First-principles data

r2SCAN+rVV10 predicts that a Pca2_1 Hf$_{0.5}$Zr$_{0.5}$O$_2$ (101) slab in vacuum (8 cation layers) (both faces modified, each with 3 × (2 F replacing one O) per 37 Å² cell, Hf and Zr occupying alternate planes, polar along c) (remark: not checked against measurements) has a mean bond length in cation layer 1 (counted from the polarization's positive face) of 2.038 Å, a mean bond length in cation layer 2 (counted from the polarization's positive face) of 2.143 Å, a mean bond length in cation layer 3 (counted from the polarization's positive face) of 2.130 Å, a mean bond length in cation layer 4 (counted from the polarization's positive face) of 2.119 Å, a mean bond length in cation layer 5 (counted from the polarization's positive face) of 2.119 Å and a mean bond length in cation layer 6 (counted from the polarization's positive face) of 2.147 Å.
rev-vdW-DF2 gives MoO(NH)(OH)* dissociation to MoO(OH)N* and H* on the Mo/N termination of β-Mo$_2$N(001) (remark: this method missed its lab check) an activation barrier from the adsorbed reactant of 0.91 eV.
r2SCAN+rVV10 gives the etch step (*O)2SiF2 + H2(g) → (*O)SiHF2 + *OH (H2 breaking the Si-O back bond; once the site has reacted with 1 HF) on (101) surface of α-cristobalite SiO$_2$ with a single-silanol density of 4.9 nm⁻² (supercell cross-section 1.63 nm²) a change in the cell's outward dipole (with the products adsorbed, from the surface before the step) of 0.20 e Å.
rev-vdW-DF2//r2SCAN+rVV10 gives SiMe3Cl adsorbed on bare wurtzite ZnO(10-10) (coverage 0.75 per nm², reacted: split into SiC3H9 (on O) and Cl (on Zn), 1 Si-Cl bond opened) (remark: not checked against measurements; other products may be lower) a reactive adsorption energy from the gas (negative if exothermic) of -1.97 eV.
rev-vdW-DF2 gives an adlayer of Me-amd on Si-terminated NiSi2(111) (1.54 nm² cell, Me-amd: N,N'-dimethylacetamidinate) (remark: not checked against measurements) a mean formation energy per adsorbate (0.7 per nm², against CH4(g), NH3(g) and H2(g)) of 3.03 eV, a mean formation energy per adsorbate (1.3 per nm², against CH4(g), NH3(g) and H2(g)) of 3.09 eV, a mean formation energy per adsorbate (2.0 per nm², against CH4(g), NH3(g) and H2(g)) of 3.18 eV, a mean formation energy per adsorbate (2.6 per nm², against CH4(g), NH3(g) and H2(g)) of 3.30 eV, a mean formation energy per adsorbate (3.3 per nm², against CH4(g), NH3(g) and H2(g)) of 3.49 eV and a mean formation energy per adsorbate (3.9 per nm², against CH4(g), NH3(g) and H2(g)) of 3.71 eV.
a collision-limit estimate on ωB97M(2)//PBE0-D3(BJ) gives the gas-phase reaction Zr(NEt2)(OMe)3 → Zr(OMe)3 + NEt2 (remark: not checked against measurements) a log10 of an upper bound on the high-pressure rate constant in s⁻¹ (200 °C) of -19.0, a log10 of an upper bound on the high-pressure rate constant in s⁻¹ (300 °C) of -12.1 and a log10 of an upper bound on the high-pressure rate constant in s⁻¹ (400 °C) of -7.3.
transition-state theory on optB88-vdW//r2SCAN+rVV10 gives the reaction Mo(cht)(CO)3 → Mo(cht)(CO)2* + CO* (Mo(cht)(CO)3 = tricarbonyl(cycloheptatriene)molybdenum) at a full inhibitor layer of butanethiol (bound by BuSH → C4H9S* + ½ H2; 5.6 per nm²), less one molecule per cell, on bare TiN(100) surface (supercell area 1.78 nm², p$_{gas}$ = 10 Pa) (remark: not checked against measurements; from a constrained structure, not a true saddle; the final products' energy is unknown; the reference layer relaxed to a lower form; with estimated vibrations) a log10 of the net rate per site in s⁻¹, ignoring competing reactions (150 °C) of -46.1, a log10 of the net rate per site in s⁻¹, ignoring competing reactions (250 °C) of -37.9 and a log10 of the net rate per site in s⁻¹, ignoring competing reactions (350 °C) of -32.3.
transition-state theory on optB88-vdW//r2SCAN+rVV10 predicts that the reaction N-H* + Ru(C6H6)(chd) → N-Ru(chd)(C6H6·H)* (Ru(C6H6)(chd) = (benzene)(1,3-cyclohexadiene)ruthenium) on amorphous Si$_3$N$_4$ with surface densities of 4.3 NH$_2$ and 4.3 NH per nm² (supercell area 1.16 nm², p$_{gas}$ = 10 Pa) (remark: r2SCAN+rVV10 missed its lab check on sticking probabilities; a lower path may exist; its edge-sharing tetrahedra may be unusually reactive; one patch of a glass that a learned potential made; the product can fall back, so it assumes a further step that takes 1 s; the slab has a lower form; with estimated vibrations) has a log10 of the net rate per site in s⁻¹, ignoring competing reactions (150 °C) of -19.5, a log10 of the net rate per site in s⁻¹, ignoring competing reactions (250 °C) of -18.7, a log10 of the net rate per site in s⁻¹, ignoring competing reactions (350 °C) of -18.2 and a log10 of the net rate per site in s⁻¹, ignoring competing reactions (450 °C) of -17.7.
r²SCAN gives Sn-doped, O-deficient polar orthorhombic Pca2_1 ZrO$_2$ with Sn on 6.25% of cation sites and uncompensated vacancies on 1.56% of O sites (zero stress, one Zr$_{30}$Sn$_2$O$_{63}$ special quasirandom structure (SQS)) (remark: not checked against measurements) a lattice constant a of 5.302 Å, a lattice constant b of 5.063 Å and a lattice constant c of 5.108 Å.
r2SCAN-D4//ωB97X-D3(BJ) predicts that gaseous ReMe3 (name: trimethylrhenium) has an electronic energy of the quintet relative to the triplet of 0.52 eV.
r2SCAN+rVV10 gives a single Ir adatom on Ta(110) a distance to the nearest Ta atom (at its lowest site) of 2.45 Å, a height above the clean surface's outermost atom (at its lowest site) of 1.74 Å, a Bader charge (at its lowest site) of -1.21 e and a magnitude of its Hirshfeld spin moment (at its lowest site) of 0.00 μB.
LC-ωPBE-D3(BJ)/SMD//B3LYP-D4 gives the aqueous cleavage of the B-O bond of [B(OH)F2-OSiH3]⁻ (a cluster model of borosilicate glass) by water (3 further explicit waters, in pure water, dissociative path) (remark: this method missed its lab check; no saddle was found, so a constrained structure stands in for it) a Gibbs energy of the first transition state relative to the separated reactants (B-O breaks, 25 °C) of 113.6 kJ/mol.